| Compound | System | Functional | Remark | Result |
|---|---|---|---|---|
| (101)-oriented α-cristobalite SiO<sub>2</sub> with a single-silanol surface concentration of 4.9 × 10¹⁴ cm⁻² | C atom (in C8H19HfN2; bonded to H, N, C and Hf) of the adsorbed product of the step O-Hf(NEt2)3* → O-Hf(NEt2)(NEtCHMe)* + HNEt2 (earlier: Hf(NEt2)4 binds at O-H and loses NEt2 as HNEt2), adsorbed at an areal density of 0.61/nm² | PBEsol ΔSCF on r²SCAN+rVV10 geometries | its lab check passed, but had no case like this; the product may have lower forms | C 1s binding energy (referenced to the vacuum level of the adsorbate-free surface, calibrated to one measured line) 288.94 eV |
| clean p(2×2)-reconstructed Si<sub>0.5</sub>Ge<sub>0.5</sub>(100) surface with asymmetric dimers | C atom (in C4H10Al; bonded to 2 H, C and Al; one of 2 alike) of reacted AlEt3 (split into C4H10Al (on Ge) and C2H5 (on Si)), adsorbed at an areal density of 0.82/nm² | r²SCAN ΔSCF on r²SCAN+rVV10 geometries | its lab check passed, but had no case like this; one random arrangement of the alloy; other products may be lower | C 1s binding energy (referenced to the vacuum level of the adsorbate-free surface, calibrated to one measured line) 288.53 eV |
| W(110) (clean surface) | C atom (in CH3; bonded to 3 H, and to 3 W of the surface) of reacted AlMe2(OiPr) (split into C4H10AlO (on W) and CH3 (on W)), adsorbed at an areal density of 0.88/nm² | r²SCAN ΔSCF on r²SCAN+rVV10 geometries | its lab check passed, but had no case like this; other products may be lower | C 1s XPS peak position on a Fermi-referenced binding-energy scale calibrated with one measured line 284.40 eV |
| hydroxylated m-HfO<sub>2</sub>(-111) with terminal and bridging OH coverages of 2.3 and 2.3 nm⁻² | C atom (in C6H16HfN2; bonded to 3 H and N; C-N 1.47 Å) of the adsorbed product of the step O-H* + O-Hf(NEtMe)3* → (O)2Hf(NEtMe)2* + HNEtMe (earlier: Hf(NEtMe)4 binds at O-H and loses NEtMe as HNEtMe), adsorbed at an areal density of 0.76/nm² | PBEsol ΔSCF on r²SCAN+rVV10 geometries | its lab check passed, but had no case like this; the product may have lower forms | C 1s binding energy (referenced to the vacuum level of the adsorbate-free surface, calibrated to one measured line) 289.74 eV |
| am-Al<sub>2</sub>O<sub>3</sub> with a surface OH concentration of 7.2 per nm² | C atom (bonded to 3 H and C; one of 3 alike) of intact adsorbed GaEt3, adsorbed at an areal density of 0.90/nm² | PBEsol ΔSCF on r²SCAN+rVV10 geometries | its lab check passed, but had no case like this; one small patch, and a learned potential made the glass; the surface is metastable, as it has a lower form | C 1s binding energy (referenced to the vacuum level of the adsorbate-free surface, calibrated to one measured line) 289.22 eV |
| surface-hydroxylated anatase TiO<sub>2</sub>(001) (4.7 OH_t/nm²) | C atom (in C4H12N, which has no bond to the surface; bonded to 2 H and 2 C; one of 2 alike) of reacted BuNH2 (turned into C4H12N (with H from the slab, with no bond to the surface)), adsorbed at an areal density of 0.78/nm² | HSE06 ΔSCF on r²SCAN+rVV10 geometries | the real surface's full reconstruction is left out; other products may be lower | C 1s binding energy (referenced to the vacuum level of the adsorbate-free surface, calibrated to one measured line) 290.68 eV |
| hydroxylated monoclinic ZrO<sub>2</sub>(-111) surface (4.5 bridging OH/nm²) | C atom (in C2F3O2; bonded to 2 O and C) of the adsorbed product of the step OH* + CF3COOH → O2CCF3* + H2O, adsorbed at an areal density of 0.75/nm² | PBEsol ΔSCF on r²SCAN+rVV10 geometries | its lab check passed, but had no case like this; the product may have lower forms; less sure, as electrons probably drifted into a level that the hole pulls down | C 1s binding energy (referenced to the vacuum level of the adsorbate-free surface, calibrated to one measured line) 293.56 eV |
| Cu(111) (clean surface) | C atom (bonded to 3 H and C; one of 2 alike) of intact adsorbed acetylacetone (enol), adsorbed at an areal density of 1.14/nm² | r²SCAN ΔSCF on r²SCAN+rVV10 geometries | its lab check passed, but had no case like this | C 1s XPS peak position on a Fermi-referenced binding-energy scale calibrated with one measured line 285.01 eV |